Computed values

Q: What does HSE06//r²SCAN+rVV10 give for the reaction HF(g) → HF(surface, split or whole) on fluorinated monoclinic HfO2(001), with 7.6 bridging F per nm², after adsorbing 3.8 HF per nm² (1.05 nm² cell) (remark: not checked against measurements; the starting surface has a lower form)?
A: The integral reaction energy at this coverage, averaged from zero coverage is -1.45 eV and the mean reaction energy between 1.9 nm⁻² and this coverage is -1.40 eV.

Q: What does LDA give for AlN:Ti,C (rock salt, Ti cation fraction 8.33%, C anion fraction 8.33%) (stress-free, one quasi-random Al44Ti4C4N44 cell) (remark: the same calculation in r2SCAN+rVV10 missed its lab check)?
A: The energy difference from the wurtzite phase, E − E$_{wurtzite}$ is 140.7 meV per formula unit.

Q: What does PBEsol on r²SCAN+rVV10 geometries give for a t-ZrO$_2$ (101) slab in vacuum (P42/nmc, 6 cation layers) (indexed on a 3.6 × 3.6 × 5.2 Å cell, with 2 H2O taken up on each face, doped with 2 N for O and 1 O vacancy per 45 Å² cell, dopants in the middle layers) (remark: not checked against measurements)?
A: The E$_{sol}$ (NH$_3$ in, H$_2$O out) is 2.666 eV per N.

Q: What does RPBE on r²SCAN+rVV10 geometries give for a metal-ferroelectric-metal stack of (111)-oriented Pca2_1 Hf$_{0.5}$Zr$_{0.5}$O$_2$ and Ir(111) electrodes at zero bias (6 cation planes thick, ordered alloy, fcc Ir strained to fit the film, abrupt single-domain model, polarization counted from cubic fluorite, with 1/2 O removed for each outermost cation at its top interface, polarized away from the top interface) (remark: not checked against measurements)?
A: The top-contact Schottky barrier for electrons minus that of the stoichiometric contact is -0.14 eV.